Computed values

VTc in Pm-3m, cubic / r2SCAN / bulk modulus: 273 GPa
BiZr4Te3 in P-6m2, hexagonal / r²SCAN+rVV10 / volume per atom: 24.5 Å3/atom
AgMoO2(AsO4) in Pnma, (001) surface / r2SCAN / γ_surf: 0.31 J m⁻²
Li2TeCl6 in P-31m, trigonal / r²SCAN+rVV10 / ΔHf: -1.38 eV per atom